Simulation summary

formula & space group & case & method & theoretical largest energy gap near the Fermi level [eV] & theoretical energy gap between occupied and unoccupied states [eV] \\
\hline
Al₄P₃As & Amm2 & -1.2% biaxial strain in the (001) plane & PBE & 1.173 & 1.173 \\